Computed values

UCs2O2Br4 [P21/c, no. 14] by r2SCAN+rVV10 => field gradient Vzz (O) -0.31 ×10²¹ V/m², field gradient's asymmetry (O) 0.30, quadrupole coupling size (O) 0.192 MHz, highest NQR line (O) 0.057 MHz
Pt2Te3S [C2/m, no. 12] by r2SCAN+rVV10 => field gradient Vzz (S) -7.02 ×10²¹ V/m², field gradient's asymmetry (S) 0.09, quadrupole coupling size (S) 11.8 MHz, highest NQR line (S) 5.90 MHz